Calculated properties

3C-silicon carbide in F-43m, Ga at the Si position (GaSi), charge -1, no free-carrier scattering, 1e20 defects/cm³
functional: r2SCAN + T-matrix and Boltzmann transport
remark: this method missed its lab check on dopants that give free carriers; may not be converged in the phonon mesh
lattice thermal conductivity at 300 K (with only the defect's mass change): 276 W/(m K)

gallium nitride, Mn at the Ga position (MnGa), charge -1, 5 unpaired electrons, no free-carrier scattering, 1e20 defects/cm³, averaged over directions
functional: PBEsol (partly with r2SCAN force constants) + T-matrix and Boltzmann transport
remark: the same calculation in r2SCAN missed its lab check on dopants that give free carriers; the defect's scattering is probably a little low; leaves out scattering by the defect's spin or reorientation
lattice thermal conductivity at 300 K (with only the defect's force-constant change): 146 W/(m K)

α-alumina, interstitial P (Pᵢ), charge +3, no free-carrier scattering, averaged over directions
functional: r2SCAN + T-matrix and Boltzmann transport
remark: this method missed its lab check on dopants that give free carriers; the defect's scattering is probably a little low
lattice thermal conductivity at 300 K (1e17 defects/cm³): 39.5 W/(m K)
lattice thermal conductivity at 300 K (1e18 defects/cm³): 39.3 W/(m K)
lattice thermal conductivity at 300 K (1e19 defects/cm³): 37.3 W/(m K)
lattice thermal conductivity at 300 K (1e20 defects/cm³): 27.4 W/(m K)
lattice thermal conductivity at 300 K (1e21 defects/cm³): 13.8 W/(m K)

aluminum nitride, Cl at the N position (ClN), charge +2, no free-carrier scattering, 1e20 defects/cm³, averaged over directions
functional: PBEsol (partly with r2SCAN force constants) + T-matrix and Boltzmann transport
remark: the same calculation in r2SCAN missed its lab check on dopants that give free carriers; the defect's scattering is probably a little low
lattice thermal conductivity at 300 K (with only the defect's force-constant change): 172 W/(m K)